Computed values

Calculations on SrTi2PbO6 [P4/mmm] (at 2 GPa) with LDA yield a cell volume per atom of 11.5 Å^3/atom.
With MACE-MPA-0 (machine-learned potential), we obtain for BaCaTi2O6 [P4/mmm] a cell volume per atom of 12.4 Å^3/atom.
Calculations on CdZnSSe [P3m1] (-0.5% biaxial strain parallel to (0001)) with GGA-PBEsol yield a cell volume per atom of 23.9 Å^3/atom.
Calculations on Co4Pd3Ni [Amm2] with EAM (force field) yield a cell volume per atom of 12.7 Å^3/atom.
With PET-OMat-S (machine-learned potential), we obtain for YScMn2O6 [P-3m1] a cell volume per atom of 12.2 Å^3/atom.
Calculations on InGaBSb3 [Cm] with PET-OMat-S (machine-learned potential) yield a cell volume per atom of 27.5 Å^3/atom.
With r2SCAN+D3(BJ)-ATM, we obtain for Cu2InGaO4 [C2/m] a cell volume per atom of 12.2 Å^3/atom.
Calculations on Zr2CSn MAX phase [P6_3/mmc] with r²SCAN yield a cell volume per atom of 18.1 Å^3/atom.